{"compound": "HfCl4 adsorbed on GaAs(100)-(2×2), ending in As-S pairs", "system": "coverage 0.78 per nm², intact", "method": "r²SCAN+rVV10", "deformation energy of the substrate [eV]": 0.05, "distortion energy of the adsorbate, E_dist,ads [eV]": 0.38, "interaction energy between the deformed adsorbate and the deformed surface [eV]": -1.32, "change in nonlocal dispersion energy on adsorption [eV]": -0.46, "ZPE change on adsorption [eV]": 0.01, "highest harmonic wavenumber of the adsorbate [cm⁻¹]": 383}
{"compound": "gas-phase dissociative ionization e⁻ + Ta(NEt)Br3 → Ta(NEt)Br2⁺ + Br + 2 e⁻", "method": "B2GP-PLYP-D3(BJ)//ωB97X-D3(BJ)", "remark": "not checked against measurements", "thermodynamic threshold (T = 0 K) [eV]": 11.87}
{"compound": "diffusion of the Al self-interstitial along the Σ7 (321)[-111] symmetric tilt grain boundary in CsCl-type NiAl", "method": "r2SCAN meta-GGA", "remark": "not checked against measurements; the defect's lowest form includes an antisite, and might come apart", "ΔE_seg (reference: same defect in bulk NiAl, negative = segregation favored) [eV]": -4.04}
{"compound": "gaseous PbH2", "system": "name: lead dihydride", "method": "ωB97M-V//ωB97X-D3(BJ)", "energy change of the cation on relaxation from the neutral geometry (cation consists of weakly bound fragments) [eV]": -1.81, "ΔE_relax (anion, neutral geometry → anion geometry) [eV]": -0.01}
{"compound": "polar dissociation of an isolated AlFCl molecule to AlCl⁺ and F⁻ by electron impact", "method": "r²SCAN-D4//ωB97X-D3(BJ)", "remark": "not checked against measurements", "thermodynamic threshold (T = 0 K) [eV]": 10.59}
{"compound": "aqueous hydrolysis of the silicon–nitrogen bond by H2O in silicon nitride modeled as the Si(OH)3-NH2 cluster", "system": "3 further explicit waters, in pure water, an alternative to the lowest path found, associative path", "method": "r²SCAN-D4/SMD//B3LYP-D4", "remark": "this method missed its lab check; ωB97M-V's Si-N barriers are far below those from measured etch rates", "overall free-energy barrier ΔG‡ (25 °C, largest climb from the reactants or any earlier minimum) [kJ/mol]": 38.5}
{"compound": "[Au(C2H5NO2)(OH)(H2O)2]²⁺ in aqueous solution", "system": "square planar, singlet, ligand bound by 1 amine N, protonated at carboxyl O; ligand, in any protonation state: glycinate", "method": "ωB97M-V/SMD//B3LYP-D4 with no outer waters", "energy of the highest occupied molecular orbital [eV]": -11.359, "lowest unoccupied MO energy (orbital may be spatially diffuse) [eV]": -1.749, "ΔG_solv (implicit solvent) [kJ/mol]": -978.9, "dipole moment μ about the centre of mass [D]": 10.82}
{"compound": "CH2OH → HOCH + H (gas phase)", "system": "parent molecule: hydroxymethyl radical", "method": "B2GP-PLYP-D3(BJ)//ωB97X-D3(BJ)", "remark": "not checked against measurements", "bond strength (BDE, 0 K) [eV]": 3.54}
{"compound": "subsurface interstitial H under the Cu(111) surface", "system": "the most weakly bound atom of an adsorbed layer of 15.8 H atoms/nm² (8 per cell), with the others left on the surface, most stable site 2.15 to 4.3 Å deep", "method": "RPBE on rescaled rev-vdW-DF2 geometries", "remark": "the same calculation in rev-vdW-DF2 missed its lab check on pure metals", "relative energy vs. surface H [eV]": 0.37}
{"compound": "C on Te's site in free-standing monolayer GaTe", "method": "HSE06 hybrid DFT", "upper end of the range of stable charges [e]": 0.00, "stable charge state, min. [e]": -1}
{"compound": "gas-phase reaction cyclo[C(C(CH3)2)CHCHC(CH2)CHCH] → cyclo[C(C(CH2)(CH3))CHCHC(CH2)CHCH] + H", "method": "rev-vdW-DF2//PBE0-D3(BJ)", "reaction enthalpy at 298 K [kJ/mol]": 285.2}
{"compound": "gaseous GeH(NH2)", "system": "name: amidohydridogermanium", "method": "ωB97M-V without VV10//ωB97X-D3(BJ)", "molecular dipole moment [D]": 1.29}
{"compound": "low-density a-InGaZnO4 model with ρ = 5.24 g·cm⁻³", "system": "11 O atoms (those within 4 Å of the defect) at an O vacancy (charge +2; the missing O was bonded to 1 In, 1 Ga and 1 Zn; nearest metals In at 2.2 Å, Zn at 2.7 Å, Ga at 2.8 Å, Zn at 3.0 Å and Zn at 3.2 Å)", "method": "r2SCAN meta-GGA", "remark": "not checked against measurements; a learned potential made the glass; without the cell's charged background, about 0.2 eV higher per unit of positive charge", "initial-state contribution to the mean oxygen 1s binding-energy shift from the same atoms in the absence of the defect [eV]": 0.22}
{"compound": "free-standing wurtzite (P6_3mc) GaN(0001) slab with 4 cation layers", "system": "2×2 cell, with 3 × (OH⁻ added on the positive face and H⁺ added on the negative face) per 35 Å² cell", "method": "LDA on r²SCAN+rVV10 geometries", "remark": "not checked against measurements", "γ_surf (mean of both faces, relative to the crystal and free H2O at 0 K) [J/m2]": 0.2, "energy relative to bulk wurtzite (P63mc) and isolated H2O at 0 K [meV per cation]": 44.0}
{"compound": "zinc-blende GeSi", "space_group": "F-43m", "system": "Ca incorporated on the Ge sublattice, ordered model, charge -2, Ca relaxed off the site, no free-carrier scattering, 1e20 defects/cm³", "method": "HSE06 (partly with r²SCAN force constants) + T-matrix and Boltzmann transport", "remark": "the same calculation in r2SCAN missed its lab check on dopants that give free carriers; from a small supercell, whose images affect the defect strongly; the real, disordered material conducts heat much less well", "thermal conductivity (lattice part, 200 K) [W/m-K]": 44.3, "thermal conductivity (lattice part, 400 K) [W/m-K]": 26.9, "thermal conductivity (lattice part, 600 K) [W/m-K]": 20.9}
{"compound": "amorphous In-Ga-Zn oxide (In:Ga:Zn = 4:2:3)", "system": "O atom (of a hydroxyl; neighbours Ga at 1.90 Å (which has 5 O), Zn at 1.96 Å (4 O); H at 0.981 Å; 0.98 Å from the defect) at interstitial H (charge -1; as a hydroxyl; nearest metals Zn at 2.4 Å, Ga at 2.5 Å, Zn at 3.0 Å, In at 3.2 Å and Ga at 3.3 Å)", "method": "HSE06 on r²SCAN geometries", "remark": "such values missed their lab check; a learned potential made the glass; it may ionize in a larger cell; metals trap two of the electrons, and in HSE06 such forms are almost never as stable as charge +1; includes a lasting rearrangement of the glass", "¹⁷O QCC (C_Q) [MHz]": 7.27, "quadrupolar asymmetry parameter ηQ": 0.71}